r²SCAN gives In8Tc(PF6)7F6(10-1) surface in P1 (remark: may be polar) a surface formation energy of 0.08 J/m^2.
r²SCAN predicts that ThAl12(211) surface in I4/mmm has a surface formation energy of 1.04 J/m^2.
r²SCAN gives LiTl7Ti8W8O40F8(11-1) surface in Cm (remark: perhaps lowered by a distortion) a surface formation energy of 0.56 J/m^2.
GGA-PBEsol gives Sc2TiIr5B2(311) surface in P4/mbm a surface formation energy of 2.45 J/m^2.
r²SCAN predicts that ScIr7(110) surface in Fm-3m has a surface formation energy of 2.76 J/m^2.
r²SCAN gives AgPt5S8(111) surface in F-43m a surface formation energy of 0.65 J/m^2.
r²SCAN gives Sr5W3O14(001) surface in Cc a surface formation energy of 0.93 J/m^2.
r2SCAN+rVV10 gives the (10-17) surface of Ca3WO6 in R3 (remark: may be polar) a surface formation energy of 1.39 J/m^2.
r²SCAN predicts that NiIr3(112) surface in I4/mmm (spin-restricted) has a surface formation energy of 2.40 J/m^2.
r2SCAN+U+rVV10 predicts that Si2Te(010) surface in Cmcm has a surface formation energy of 0.17 J/m^2.
r2SCAN+rVV10 gives Be4Te3Se(100) surface in P-4m2 a surface formation energy of 0.58 J/m^2.
r2SCAN+rVV10 predicts that the (101) surface of TaW8 in I4/mmm has a surface formation energy of 4.41 J/m^2.